DFT results

[PBEsol] rhombohedral GaHf2Mn3 (R-3m), neutral antisite manganese on the gallium sublattice, 24-site supercell (remark: doubtful): net spin moment of the cell = 1.022 μB
[r2SCAN] tetragonal Ge2Nb2Ta(100) surface (P4/mbm), slab thickness = 6.8 Å: surface energy = 2.29 J/m2
[PBEsol+DMFT] Co7Al (Fm-3m), neutral Al-on-Co antisite (next to 12 Co), 32-atom cell: largest lasting moment of a d shell in the paramagnet = 0.702 μB, largest instantaneous moment of a d shell = 1.616 μB
[LDA] SbP (P-1), sheet, 2 layers (remark: doubtful): work function = 4.68 eV